DFT results

With r2SCAN on HSE06 geometries, we obtain for the F_C defect in diamond (C) (charge +2, spin 1/2, about C3v symmetry, nucleus: C with 1 F at 1.46 Å and 3 C at 1.51 Å, 2.93 Å from the atom with the most spin) (remark: in a test radical the isotropic part was over 25% off the all-electron value) an isotropic ¹³C hyperfine coupling constant of 15.3 MHz and an anisotropic ¹³C HFC A_aniso (A∥ = A_iso + 2A_aniso) of 6.23 MHz.